Crystal	Symmetry	Case	Method	Remark	Result
tetragonal titania	P4_2/mnm	rutile-type, [100] uniaxial tension, all other stress components relaxed	HSE06 on r²SCAN geometries	the same calculation in r2SCAN missed its lab check; in r2SCAN an instability sets in before the peak	ideal tensile strength estimated at the r2SCAN peak strain 33.2 GPa
the Σ3 (110) twist grain boundary in bcc Mo	-	pulled along its normal at 0 K with the lateral lattice held, 39-site bicrystal 2.7 Å across at its narrowest with boundaries 15 Å apart, 450 eV cutoff	PBEsol	not checked against measurements; usually a few % past an instability	σ_ideal (peak normal tensile stress) 42.1 GPa
perfect crystal of L12 Al3Sc	-	pure uniaxial strain normal to (111) at 0 K, in the smallest cell, which cannot slip	r2SCAN	not checked against measurements	σ_ideal (peak normal tensile stress) 16.4 GPa
cubic platinum dialuminide	Fm-3m	cubic fluorite, constant equitriaxial tension of 2 GPa plus stretching along [100], other σ components relaxed, Δσ and Δε taken from the equitriaxial state	RPBE	not checked against measurements; in r2SCAN an instability sets in before the peak	tensile σ_ideal (first true-stress peak) 30.2 GPa; ε_eng at peak tensile stress 52.5 %
InP	F-43m	ordered alloy with Cd on 1 of 8 In sites, neutral In7CdP8 cell of symmetry F-43m, in tension along [111], other stresses relaxed	RPBE	not checked against measurements; earlier instabilities weren't tested	tensile σ_ideal (first true-stress peak) 9.27 GPa; ε_eng at peak tensile stress 15 %; change in ideal tensile strength relative to the pure host -0.3 %
hexagonal niobium disilicide	P6_222	C40, tension ∥ [10-10], all other σ_ij = 0	r2SCAN	this method missed its lab check	tensile σ_ideal (first true-stress peak) 25.9 GPa; normalised ideal strength σ_id/E 0.075
Σ3 (112)/[1-10] STGB in NiAl crystallising in the CsCl type	-	bicrystal model of 44 sites under tension normal to the boundary plane, in-plane strain held at zero, 0 K, min. width 4.0 Å, boundary-to-boundary distance 13 Å, 450 eV basis cutoff	r2SCAN	not checked against measurements; usually a few % past an instability	σ_ideal (peak normal tensile stress) 25.3 GPa